Calculated properties

compound & symmetry & method & mean atomic volume [Å3/atom] \\
\hline
ZrAu & P4/nmm & GGA-PBEsol & 19.3 \\